Q: What does r2SCAN+D3(BJ) give for the (010) facet of calcium zirconium trioxide (CaZrO3) (space group Cmcm, #63) (15.5 Å film)?
A: The γ_surf is 2.0 J/m2.

Q: What does GGA-PBEsol give for the neutral Co vacancy in Co3CeB2 (space group P6/mmm, #191) (36-atom cell)?
A: The mean radial displacement of the defect's first coordination shell (positive outward) is 0.019 angstrom and the maximum host-atom displacement is 0.094 angstrom.

Q: What does rigid-ion Morse (force field) give for TiZr3Mg4O12 (space group P-1, #2)?
A: The bulk elastic modulus is 177 GPa.

Q: What does SevenNet-0 (machine-learned potential) give for a P-on-As substitution in B3As2Sb (space group I-4m2, #119) (1 in 10)?
A: The substitution energy is -0.4 eV.

Task: estimate the PET-OMat-S (machine-learned potential) result for Co4Mn8SiGe3 (space group P-43m, #215).
Answer: Hill-averaged shear modulus GH 95.80 GPa, E_Hill 249.0 GPa, highest Γ-point phonon frequency of the simulation cell 333.7 cm^-1, ΔE_mix vs. F-43m Mn2CoGe and F-43m Mn2CoSi 2.221 meV/atom, Poisson's ratio νH in the Hill approximation 0.299 and longitudinal wave speed cL in a polycrystal 6.381 km/s

Task: estimate the r2SCAN meta-GGA result for a (001)-oriented slab of Ga5NiIr6 (about 13 Å thick ({110} on the underlying cubic axes), with In for the outermost Ga).
Answer: net magnetic moment μ 0.1 Bohr magnetons per atom

Q: What does GGA-PBEsol give for stannite-type copper cobalt tin selenide?
A: The largest single-site spin moment (m_max) is 1.839 μB.

Task: estimate the rev-vdW-DF2 result for the neutral Nb vacancy in Al2NbTi (space group P4/mmm, #123) (32-atom cell).
Answer: average DOS within approximately ±0.4 eV of the Fermi level 0.658 states/eV per atom

Task: estimate the r2SCAN+D3(BJ) result for the (001) surface of NaSO4 (space group P-1) (5.8 Å film).
Answer: electron affinity (EA) 3.0 eV

Task: estimate the AK13 result for a neutral H interstitial in Cd2Zn5S6Te (space group R3m) (42-atom cell) (remark: doubtful).
Answer: calculated maximum bandgap in the neighbourhood of the Fermi energy 0.235 eV

Task: estimate the HSE12s result for the ZrCu2Na2S4 (010) surface (space group C2/m, #12) (7.4 Å film).
Answer: calculated minimum vertical band gap 2.407 eV

Q: What does HSE06 hybrid DFT give for a neutral interstitial Li atom in Al3In3P5Sb (space group Cm, #8) (36-atom cell)?
A: The calculated maximum bandgap in the neighbourhood of the Fermi energy is 1.449 eV and the calculated HOMO-LUMO energy gap ΔEHL is 0.000 eV.